## breaking of the Ge-Si bond in a cluster model of SiGe, Ge(OH)₂F-SiH₃, on reaction with F⁻ in the aqueous phase, 3 added explicit waters, c(etchant) = 1 mol/L, along the associative path
ωB97M-V/SMD//B3LYP-D4 results
remark: this method missed its lab check
electronic energy of the post-reactive complex measured from the reactants at infinite separation: -93.6 kJ mol⁻¹

## O_i near the a-HfO₂/a-In₃GaZn₂O₈ interface, 1.8 Å into the amorphous In3GaZn2O8 from interface 1, bonded to 1 Hf + 1 O at charge +2, bonded to 1 Hf + 2 Zn at charge -2
HISS results
remark: one site in one model; the glass itself may hold the carrier; its depth differs with its charge; the same calculation in HSE06 missed its lab check
trap energy ET − EV for the +2/0 transition, with respect to the a-In₃GaZn₂O₈ valence band: 0.86 eV

## Li-Si co-doped wurtzite AlN with 8.33% Li and 16.7% Si on the cation sites, cell and ions relaxed to zero stress, single Al₃₆Si₈Li₄N₄₈ SQS cell
DFT-PBEsol results
longitudinal bulk acoustic wave velocity along the c axis, open circuit: 10.67 km/s

## abstraction Zn(C₂H₅)₂(g) + OH(g) → Zn(CH₃CH)(C₂H₅)(g) + H₂O(g)
ωB97X-D3(BJ) results
ΔrS(298 K, 1 bar): 22.1 J/(mol K)
zero-point energy correction to the reaction enthalpy: -1.4 kJ mol⁻¹

## polar orthorhombic (Pca21) ZrO2 with Y on 6.25% of the cation sites and Ta on 6.25% of the cation sites, (001) film at +2% biaxial strain, one quasi-random Zr28Y2Ta2O64 cell
r2SCAN+rVV10 results
remark: not checked against measurements
average low-frequency dielectric constant at constant strain: 28.2
out-of-plane static relative permittivity of the film, strain-clamped: 29.7
mean electronic dielectric constant: 5.03
static dielectric constant for E ∥ a (long axis), clamped cell: 22.6
static dielectric constant along b at fixed strain: 32.5
κ along the polar axis c (static, fixed strain): 29.7

## reaction CNH* → NH* + C* on Mo/Si-terminated tetragonal MoSi2(110)
optB88-vdW//rev-vdW-DF2 results
remark: not checked against measurements
reaction energy for separately adsorbed reactants and products: -1.11 eV

## gaseous AsCl⁻, doublet, anion of: arsenic monochloride
ωB97X-D3(BJ) results
Hirshfeld charge on As: -0.62 e
Hirshfeld charge on Cl: -0.38 e
Hirshfeld spin population ρ_spin(As): 0.93
Hirshfeld spin population ρ_spin(Cl): 0.07

## single Cu adatom on bare bixbyite In2O3(111), unreacted on the surface
HSE06+D3(BJ)//r2SCAN+rVV10 results
remark: the same calculation in r2SCAN+rVV10 missed its lab check
Eb = E_slab + E_atom − E_slab+atom: 2.30 eV

## Ta in No. 229, step running along the [11̄0] direction on the (110) facet, not reconstructed, height of one monolayer
LDA on rescaled PBEsol geometries results
remark: not checked against measurements; not resolved from the numerical error
step-step interaction coefficient A (energy per unit length A/w², terrace width w): 26 meV Å

## the gas-phase dissociation MnO3⁺ (rearranged) → MnO2 + O⁺
ωB97M-V//ωB97X-D3(BJ) results
remark: not checked against measurements; unsure, as CCSD(T) disagrees; the double hybrid and the other functionals disagree; spin-contaminated
D(0 K): 7.10 eV

## gaseous TaCpCl4, name: tetrachloro(cyclopentadienyl)tantalum
binary-encounter-Bethe (BEB) theory on Hartree-Fock orbitals with an ωB97M-V threshold results
remark: not checked against measurements; Hartree-Fock's electronic state may differ from DFT's
ionization rate constant Kiz for Maxwellian electrons at Te = 2 eV: 5.3e-16 m³/s
ionization rate constant Kiz for Maxwellian electrons at Te = 3 eV: 4.7e-15 m³/s
ionization rate constant Kiz for Maxwellian electrons at Te = 5 eV: 3.3e-14 m³/s
ionization rate constant Kiz for Maxwellian electrons at Te = 10 eV: 1.8e-13 m³/s

## HNMe2 adsorbed on bare TiN(100), molecular adsorbate, areal density 0.86 nm⁻²
rev-vdW-DF2 results
closest bonding distance of adsorbate N to surface Ti: 2.35 Å